Formula & Symmetry & Case & Functional & Calculated band gap [eV] \\
\hline
CaSr$_{3}$S$_{4}$ & P4/mmm, No. 123 & +1.5% equibiaxial strain in (100) & LDA & 2.14 \\
In$_{3}$Ga$_{2}$P$_{5}$ & Imm2, No. 44 & - & r2SCANh & 1.83 \\